formula	symmetry	case	method	remark	result
Gd3Co2Ge3	Cmcm, No. 63	155Gd Mössbauer spectrum	r²SCAN	-	mean IS (vs. SmPd3 source) 0.41 mm/s
La4GeTe3	Cmmm, No. 65	-	r2SCAN+rVV10	-	elastic stiffness constant C44 18.8 GPa; elastic stiffness constant C55 65.8 GPa; elastic stiffness constant C66 18.3 GPa
Sm3Cu3Sb4	I-43d	-	r²SCAN	-	energy offset between the first and second valence bands 0.00 eV
Hf4InC2P	P-6m2	-	r²SCAN	metallic, and in good metals electrons carry most of the heat	Pugh's ratio B/G 1.44; compressional wave velocity 5.20 km s⁻¹; shear wave velocity 3.12 km s⁻¹; Debye sound velocity v_D 3.46 km s⁻¹; θ_D 405 K; κ_min 0.99 W m⁻¹ K⁻¹
HfNb2Te4Se2	P3m1, No. 156	-	r2SCAN+rVV10	-	minimum Hf–Se interatomic distance 2.69 Å; minimum Nb–Te interatomic distance 2.81 Å
Ba5Y8Ni4O21	I4/m, No. 87	-	r2SCAN+U	-	ΔE_f -3.1 eV atom⁻¹
aluminum monoxycarbide	I-42d, No. 122	-	r2SCAN with spin–orbit coupling	-	VB spin splitting 1 meV; spin splitting of the conduction band 0.00 meV
La6BiSe4	Cmcm, No. 63	-	r2SCAN+rVV10	-	minimum La–Se interatomic distance 2.95 Å; minimum La–Bi interatomic distance 3.26 Å
Pu2H2Br3Cl	P3m1, No. 156	-	r2SCAN+rVV10	-	volume 23 Å^3/atom
Ti4Mn2In5	P2/m, No. 10	-	r²SCAN	-	In 5p orbital occupancy per atom 2.3; occupied In 5p band center relative to the Fermi level -3.15 eV
BaCaAu2Zn2	P-3m1, No. 164	-	r²SCAN	-	density of states at the Fermi level 0.58 per eV per atom
RbPuSeS	R3m, No. 160	-	r2SCAN+rVV10	-	volume 30 Å^3/atom
Li3Y2ScTe6	C2/m, No. 12	-	r2SCAN+rVV10 shifted to the HSE06 gap	-	long-wavelength limit of the optical refractive index n_∞ 2.80; ε_inf 7.87; index of refraction n for 589 nm light 3.29; birefringence in the long-wavelength limit 0.154; birefringence at a wavelength of 589 nm 0.356; threshold energy for direct absorption of 1 per micrometer 2.33 eV
Na2ZnGaF8	Cmmm, No. 65	-	HSE06	-	calculated VBM–CBM gap 1.7 eV
Sm2Ru5Ga9	I4/mmm, No. 139	-	r²SCAN	-	elastic stiffness constant C11 242 GPa; elastic stiffness constant C12 107 GPa; elastic stiffness constant C13 98.8 GPa; elastic stiffness constant C33 250 GPa; elastic stiffness constant C44 94.2 GPa; elastic stiffness constant C66 99.9 GPa
C14H14CoN2O8	P-1, No. 2	-	r2SCAN+rVV10	-	magnetic moment 0.0 μB per atom